Calculated properties

magnesium cadmium sulfide MgCdS₂ (No. 156) / HSE06@PBE / calculated electronic band gap 2.85 eV
Na₆SbBi (No. 187) / SevenNet-0 (machine-learned potential) / G_VRH 6.10 GPa / polycrystalline Young's modulus (Hill) 16.34 GPa / elastic stiffness c11 25.73 GPa / elastic stiffness c12 16.04 GPa / elastic stiffness c13 9.32 GPa / elastic stiffness c33 31.52 GPa